{"compound": "AuCuGa₂Te₃Se", "space_group": "Cm, monoclinic", "method": "PBEsol", "shear sound speed (polycrystalline) [km s⁻¹]": 1.796, "Debye characteristic temperature from elastic data [K]": 200.5}
{"compound": "Sr2NiCuSb2", "space_group": "P-6m2", "system": "-1.2% biaxial strain in the (0001) plane", "method": "TASK", "DOS within ~0.2 eV of EF [states/eV per atom]": 0.441}
{"compound": "V₂Co₃Al", "space_group": "P4/mmm, tetragonal", "method": "r²SCAN", "ΔEf [eV atom⁻¹]": -0.32}
{"compound": "Li3Lu2ScS6", "space_group": "P-31m", "method": "r²SCAN", "density ρ [g/cm3]": 4.397, "mean distance to the closest neighbouring atom [Å]": 2.642, "lattice constant a [Å]": 6.466, "unit-cell edge length c [Å]": 6.341, "average distance from the S site to its 6 nearest neighbors [Å]": 2.676}
{"compound": "TiGeSi", "space_group": "Imm2, orthorhombic", "method": "HISS", "DOS within ~0.2 eV of EF [states/eV per atom]": 0.320, "average vF [10⁵ m/s]": 8.526}
{"compound": "KIrS₂", "space_group": "P-3m1, trigonal", "method": "PBEsol0", "second-order elastic constant C33 [GPa]": 121.6, "second-order elastic constant C44 [GPa]": 34.76, "Poisson's ratio from the Hill-averaged bulk and shear moduli": 0.268, "longitudinal wave velocity of the polycrystalline aggregate [km s⁻¹]": 4.848, "shear sound speed (polycrystalline) [km s⁻¹]": 2.731, "Debye characteristic temperature from elastic data [K]": 335.0}
{"compound": "Lu₂Zr₂S₇", "space_group": "Fd-3m, cubic", "method": "SCAN", "remark": "doubtful: it includes the strain energy of another functional's geometry", "ΔEf [eV atom⁻¹]": -1.78}
{"compound": "HfSeH₂", "space_group": "R3m, rhombohedral", "method": "WC", "remark": "doubtful", "hole effective mass mh* harmonically averaged over directions [m₀]": 0.070}
{"compound": "Mg₃Zn₃S₂Te₄", "space_group": "P1, triclinic", "method": "LDA", "ΔEf [eV atom⁻¹]": -0.74}
{"compound": "SbAlO2S", "space_group": "P4mm", "method": "BLYP", "remark": "doubtful: the cell is unstable against strain in DFT", "second-order elastic constant C11 [GPa]": 186.3, "second-order elastic constant C12 [GPa]": 111.2, "second-order elastic constant C13 [GPa]": 50.95, "second-order elastic constant C33 [GPa]": 139.8, "second-order elastic constant C44 [GPa]": -580.6}
{"compound": "CuPt-ordered GaAlAs2", "space_group": "R3m", "method": "PET-OMAD-S (machine-learned potential)", "volume [Å3/atom]": 22.8}
{"compound": "CdLaSn", "space_group": "P63/mmc", "method": "r2SCAN+SOC", "DOS within ~0.2 eV of EF [states/eV per atom]": 0.639}
{"compound": "V₂GaC", "space_group": "P6₃/mmc, hexagonal", "system": "uniaxially strained by +2.4% along [11-20]", "method": "PBEsol", "min. optical phonon freq. at Γ (imag. as negative) [1/cm]": 99.26}
{"compound": "NaCl-type sodium bromide", "system": "at a pressure of 6 GPa", "method": "PBEsol", "computed minimum direct band gap [eV]": 4.684, "measured": "NaBr (rock-salt, Fm-3m) at ambient pressure: band gap 7.5 eV (approximate)"}
{"compound": "Y₅Si₂O₁₂", "space_group": "C2/m, monoclinic", "method": "WC", "remark": "doubtful: it includes the strain energy of another functional's geometry", "ΔEf [eV atom⁻¹]": -3.39}
{"compound": "ScAlNAs", "space_group": "R3m", "method": "PBEsol", "min. optical phonon freq. at Γ (imag. as negative) [1/cm]": 18.76}
{"compound": "AuAgS4", "space_group": "P2/c", "method": "HSE06", "electron band mass [m₀]": 0.31}
{"compound": "NaGeCl3", "space_group": "R3c", "system": "+1.5% biaxial strain in the (0001) plane", "method": "r2SCAN+D3(BJ)-ATM", "remark": "without LO-TO splitting", "highest phonon wavenumber at q = 0 (without LO–TO splitting) [1/cm]": 301}
{"compound": "BNbO₄", "space_group": "I-4, tetragonal", "system": "at the lattice parameters of BVO₄", "method": "PET-OMat-S (machine-learned potential)", "remark": "without LO-TO splitting", "highest phonon wavenumber at q = 0 (without LO–TO splitting) [1/cm]": 1019}
{"compound": "Y₂ZrN₂", "space_group": "R-3m, rhombohedral", "method": "r2SCAN+rVV10", "remark": "doubtful: it includes the strain energy of another functional's geometry", "ΔEf [eV atom⁻¹]": -1.62}
{"compound": "KTlInNbTe₄", "space_group": "I222, orthorhombic", "method": "PBEsol", "bulk modulus B0 [GPa]": 18}
{"compound": "15R-zinc monosulfide", "space_group": "R3m, rhombohedral", "system": "+1.6% biaxial (0001) strain at constant perpendicular cell length", "method": "r2SCANh", "computed band gap [eV]": 3.29, "measured": "unstrained ZnS (β (cubic)): band gap 3.6 eV (direct)"}
{"compound": "Sr2HgO3", "space_group": "R-3m", "system": "on the lattice of Ba2HgO3", "method": "r2SCAN0", "computed band gap [eV]": 4.23}
{"compound": "Y₂B₃C", "space_group": "Imm2, orthorhombic", "method": "r2SCAN-L", "volume [Å3/atom]": 11.3}
{"compound": "GaAl₄P₅", "space_group": "I-4, tetragonal", "system": "(001)-plane biaxial strain: -1.6%", "method": "GFN1-xTB (tight binding)", "E(ε) − E(0) [meV per atom]": 3.731, "average in-plane stress (tensile positive) [GPa]": -1.767}
{"compound": "Hf₂CrIn", "space_group": "P4/mmm, tetragonal", "method": "HSE06", "Debye characteristic temperature from elastic data [K]": 246.2}
{"compound": "platinum diphosphide (PtP₂)", "space_group": "C2/c, monoclinic", "method": "MGGAC", "electron band mass [m₀]": 0.13}
{"compound": "In₅N₂PAs₂", "space_group": "R3m, rhombohedral", "system": "(0001)-plane biaxial strain: +1.6%", "method": "HISS", "volume [Å3/atom]": 22.3}
{"compound": "LaTaO4", "space_group": "Cmc21", "system": "+1% uniaxial strain along [010]", "method": "PBEsol", "E(ε) − E(0) [meV per atom]": 0.460, "uniaxial stress (tension positive) [GPa]": 1.088}
{"compound": "HfTeF₂", "space_group": "R3m, rhombohedral", "method": "TPSS", "computed minimum direct band gap [eV]": 1.544}
{"compound": "Ca2MgH6", "space_group": "P-3m1", "method": "PBEsol", "volume [Å3/atom]": 10.1}
{"compound": "In₃Ga₂P₃Sb₂", "space_group": "R3m, rhombohedral", "method": "PBEsol", "remark": "without LO-TO splitting", "highest phonon wavenumber at q = 0 (without LO–TO splitting) [1/cm]": 341}